Simulation summary

## orthorhombic HfZrSn₂O₈ (space group P222)
vdW-DF results
remark: doubtful: the cell and its end members may not have kept one structure
energy of mixing from HfZr3O8 and HfSn3O8 in the P-42m structure: 0.773 meV/atom